First-principles data

Na2Cu7O2(SeO3)4Cl4 in P-1, #2 was studied in r²SCAN+U, where its Vzz(Na) equals 1.34 ×10²¹ V/m², its Na-site field-gradient asymmetry parameter equals 0.43, its magnitude of the Na quadrupole coupling constant equals 3.36 MHz and its highest Na NQR frequency equals 1.73 MHz.
Within r²SCAN+rVV10, FeTa4Te4 in Pbam, #55 is found to have a DOS(EF) (with SOC) of 0.30 per eV per atom.
Within r²SCAN, hexagonal close-packed titanium is found to have an E_f of 0.0 eV/atom.
Zr3NiPt2ZnAl2 in Amm2, #38 was studied in r²SCAN, where its reflectance (λ = 450 nm) equals 52 %, its reflectance (λ = 550 nm) equals 57 %, its reflectance (λ = 633 nm) equals 59 % and its reflectance (λ = 650 nm) equals 59 %.